formula, space group, theory, volumetric mass density [g cm⁻³], energy above the convex hull of competing phases [meV atom⁻¹], cohesive energy Ec [eV per atom], measured
PH₄Br, "P4/nmm, No. 129", r²SCAN+rVV10, 2.50, -129, 2.62, "density = 2.37 g/cm³ (tetragonal, powder, X-ray density)"
Cs₂TlInCl₆, "P2₁/c, No. 14", r²SCAN+rVV10, 4.03, 14, 3.27, -